Simulation summary

We ran r2SCAN+rVV10//rev-vdW-DF2 on the reaction AlH(CH3)2* → Al(CH3)2* + H* on Al-terminated γ-TiAl(110) precovered with 17.5 F per nm² (simulation cell of 1.37 nm² in the surface plane) (remark: the same calculation in rev-vdW-DF2 missed its lab check on clean surfaces' barriers; the surface itself rearranges; an adsorbed state may be short-lived; it may split as it lands; the layer has a lower arrangement that the search missed; the barrier may be too high, as the path starts above the reactants' lowest state; the layer rearranges into a higher form than its reference, and a lower one may exist; the search may have missed a lower arrangement of the layer; may include a further rebuilding of the surface; the slab's lower magnetic state isn't used) and found that its forward barrier E$_a$,fwd, referenced to the adsorbed reactant is 1.21 eV.
We ran optB86b-vdW on a parallel-stacked MoSi$_2$N$_4$ bilayer on the sliding path from AbBcBbA BcCaCcB to AbBcBbA CaAbAaC stacking (layers pressed together at 1 GPa, registry given from bottom to top, anions as capital letters) (remark: not checked against measurements; this method probably binds layers somewhat too strongly) and found that its interlayer slip barrier is 15.17 meV per unit cell and its sliding energy barrier per unit area is 2.079 meV/Å².
We ran optB88-vdW//rev-vdW-DF2 on the surface reaction MoO$_2$Cl$_2$* + SiI$_3$* → MoO$_2$Cl* + SiClI$_3$* on the Si-terminated (10$\bar{1}$1) surface of hexagonal MoSi$_2$ (remark: this method puts whole depositions too far uphill; the surface itself rearranges; an adsorbate has partly split) and found that its energy change of the surface reaction, each species adsorbed on its own is 0.74 eV.
We ran rev-vdW-DF2 on the band of the bend of OH bonded to Si (5 modes per cell) at the reacting site after the step O-H* + MoO2Cl2 → O-MoO2Cl* + HCl on fully OH-covered Si-face 4H-SiC(0001) surface (one OH on each surface Si) (lateral cell size 1.0 nm²) (remark: an idealized termination; the product may have lower forms) and found that its intensity-weighted average harmonic wavenumber is 964 1/cm.
We ran optB88-vdW//rev-vdW-DF2 on Rh(CH$_2$CHCH$_2$)(CO)/RhSi(011) (MnP-type, b < a < c setting, Si-terminated) with 15.2 Si/nm² preadsorbed (simulation cell of 1.58 nm² in the surface plane) (remark: the same calculation in rev-vdW-DF2 missed its lab check on clean surfaces; the clean surface was searched harder than the layer) and found that its coverage-induced change in adsorption energy from the clean surface (positive if weaker) is 0.42 eV.
We ran PBEsol on rescaled r2SCAN geometries on interstitial P in RhAl (space group Pm-3m) (most stable site, P next to 2 Al and 4 Rh, P taken from PH3 with release of H2) (remark: not checked against measurements; the small cell strains the interstitial, raising its energy) and found that its E$_{sol}$ (no ZPE) is 5.39 eV and its solution energy with zero-point vibrational energy (ZPVE) evaluated at the r2SCAN level is 5.24 eV.
When an ordered monolayer of the phosphonic acid C4H11O3P (R-PO(OH)2 → RPO3* + H2, R = butyl) on bare (111)-oriented silver surface (packing density 3.97 molecules/nm², 2 per supercell) is calculated with r2SCAN+rVV10 on rev-vdW-DF2 geometries (remark: not checked against measurements), the reaction energy per molecule relative to the uncoated surface and gas-phase molecules (negative = favorable) is -0.31 eV and the Φ$_{bare}$ is 4.55 eV.
We ran HSE06 on the point defect Te$_\text{O}$ in α-Al$_2$O$_3$ (space group R$\bar{3}$c, rhombohedral) (N↑ − N↓ equivalent to 0 μB at q = +2 and 1 μB at q = +1) and found that its (2+/+) thermodynamic transition level above the valence band edge is 3.54 eV and its (2+/+) thermodynamic transition level below the conduction band edge is 4.58 eV.